When the etch step (*O)2SiF2 + H2O(g) → (*O)SiF2(OH) + *OH (H2O breaking the Si-O back bond; once the site has reacted with 1 HF) on SiO₂(101) (α-cristobalite) with a surface hydroxyl density of 4.9 nm⁻² in the form of single silanols (periodic surface cell, 1.63 nm² in area) is calculated with r²SCAN+rVV10, the new silicon–oxygen bond length in the product is 1.60 Å and the new oxygen–hydrogen bond length in the product is 0.96 Å.